DFT results

We ran r²SCAN on the (20-21) surface of YSc2 (space group P6/mmm) and found that its E_vac − E_F is 2.87 eV.

We ran r²SCAN+rVV10 on Rb15Ga(BF4)Br12Cl3 (space group R3m) and found that its bulk modulus K is 16 GPa.

When TiTaS4 (space group Pmc21, #26) is calculated with rev-vdW-DF2, the sliding energy barrier is 1.26 meV/Å^2 and the interlayer sliding barrier (at the harder gap if there are two) is 1.26 meV/Å^2.

When Rb2Sb3 (space group Fmmm) is calculated with r²SCAN+rVV10, the density is 4.29 g/cm^3, the E_compound − E_competing phases is 13 meV atom⁻¹ and the cohesive energy per atom is 2.46 eV/atom.

We ran r²SCAN on Pd3Sn2Ge (space group Pnma, #62) and found that its volume per atom is 18.4 Å3/atom.

When PtMo12S24 (space group P3m1, #156) is calculated with HSE06+D3, the density is 5.66 g/cm^3 and the E_compound − E_competing phases is 48 meV atom⁻¹.

When the (001) surface of NbCu3Pb10 (space group I4/m, #87) (slab: large) is calculated with r²SCAN, the r²SCAN adsorption energy of H is 0.34 eV.

We ran r²SCAN, against HSE06's band edges on the point defect Zr_Ta in Ta2O5 (space group Fm-3m, #225) and found that its donor ionization energy is 3.57 eV, its acceptor ionization energy ΔE_A from the valence band edge is 1.14 eV and its ionization energy of the deepest defect level, measured from the nearer band edge is 1.14 eV.

We ran r²SCAN on CaSnF6 (space group P-31c) and found that its splitting between the lowest and next conduction bands at the conduction band minimum is 0.96 eV, its minimum energy spacing between the highest and second-highest valence bands near the band edge is 0.00 eV, its minimum eigenvalue of the hole effective-mass tensor is 30.00 m_e, its highest hole effective mass in any crystal direction is 43.51 m_e, its energy separation between the VBM and the opposite-spin valence band edge is 0.00 eV and its energy separation between the highest and second-highest valence bands at the VBM k-point is 0.00 eV.

When the (010) surface of Cs8Mo3O12(AsO4) (space group P-1, #2) (on: anion) is calculated with r²SCAN+U, the anion-site hydrogen adsorption energy ΔE_ads is -2.64 eV.

When HgZrO3 (space group Pnma, #62) is calculated with r²SCAN, the net magnetization is 0.00 μB per atom.

When the (10-14) surface of CsSc3Te4 (space group R-3m) is calculated with r²SCAN, the E_vac − E_F is 3.09 eV.

We ran HSE on PbMgTeO6 (space group P-31c, #163) and found that its calculated E_g is 1.67 eV.

When CsCa2Cl5 (space group P-1) is calculated with r²SCAN+rVV10, the volume per atom is 35.2 Å3/atom.

In the lab, Pd2Ge (P-62m) shows a density of 10.69 g/cm³ (Fe2P type, X-ray density). We ran r²SCAN on hexagonal Pd2Ge (space group P-62m, #189) and found that its density is 10.50 g/cm^3, its E_compound − E_competing phases is -65 meV atom⁻¹, its cohesive energy per atom is 4.55 eV/atom and its total density of states (TDOS) at E_F is 0.21 per eV per atom.

When the (201) surface of Ba2Th3O8 (space group P-1, #2) is calculated with r²SCAN, the surface energy per unit area is 0.68 J/m2.

When CdGe2O5 (space group P-1, #2) is calculated with the study of doping limits (r²SCAN, against HSE06's band edges), the Fermi-level limit for hole doping, measured upward from the top of the valence band is 1.32 eV and the depth of the n-type pinning level below the bottom of the conduction band is -0.62 eV.

We ran r²SCAN on HfTi2Tl2C2 (space group R-3m) and found that its calculated E_g is 0.00 eV.

We ran r²SCAN on the (112) surface of Zn2SnS4 (space group I-4, #82) and found that its surface energy per unit area is 0.56 J/m2.

We ran r²SCAN, with faces that a learned potential relaxed and DFT didn't on Na3CaPt6B2 (space group P6/mmm, #191) (face: (0 0 1)) and found that its energy of formation of a 5 nm nanocrystal based on surface slabs optimised with an ML potential instead of DFT is -0.387 eV/atom.

We ran r²SCAN+rVV10 on Mg9W4Mo4(OH)2N16 (space group P-3m1) and found that its volume per atom is 9.3 Å3/atom.

When CdBe7Ge7SiN16 (space group P1, #1) is calculated with r²SCANh, the calculated E_g is 4.69 eV.

When Ca27PdC26Se9 (space group P3m1) is calculated with B3LYP, the volume per atom is 19.9 Å3/atom.

We ran r²SCAN on Sc8ThGe2S8 (space group Cmcm) and found that its modulus of elasticity in shear is 58 GPa and its Young's modulus of elasticity is 143 GPa.